DFT-PBE gives AgCr2Te4 (I41/amd) a DOS near E_F (about ±0.4 eV) of 0.310 states/eV per atom, a spin polarization near the Fermi level of 33.76 % and a max. atomic spin moment m_s of 3.422 μB.
DFT (LDA) gives fluorite-type niobium dihydride a DOS near E_F (about ±0.4 eV) of 0.350 states/eV per atom.
PBE+D3(BJ) gives Sb substituting for Se (site 2 of 3) in NbWSe3Te (P3m1) (1 in 12) (remark: doubtful: the average over energy may be far from the value at the Fermi level itself, and can even change the other way) a DOS near E_F (about ±0.4 eV) of 0.460 states/eV per atom.
revPBE gives NbTaC2 (P1) a DOS near E_F (about ±0.4 eV) of 0.328 states/eV per atom.
DFT-PBEsol predicts that a lanthanum dopant on a thorium site in Sc3ThAs4 (Pm-3m) (1 out of 4) has a DOS near E_F (about ±0.4 eV) of 0.265 states/eV per atom.
DFT (r2SCAN) predicts that V substituting for Ti (site 7 of 7) in HfTi7Si8 (Pm) (1 in 14) has a DOS near E_F (about ±0.4 eV) of 0.380 states/eV per atom.
DFT-PBE gives an indium dopant on a silicon site (site 4 of 7) in W4GeSi7 (Pm) (dopant: In, 14.3%) a DOS near E_F (about ±0.4 eV) of 0.254 states/eV per atom.
DFT-PBEsol gives a silicon dopant on a gallium site in GaPdLiCl6 (P-31c) (1 out of 4) a DOS near E_F (about ±0.4 eV) of 0.479 states/eV per atom.